Simulation summary

Q: What does DFT-HSE06 give for Sn2PN3 [#4] (remark: doubtful: it includes the strain energy of another functional's geometry)?
A: The ΔH_mix relative to SnN2 (Pa-3) and SnP2 (Pa-3) is 164.2 meV atom⁻¹.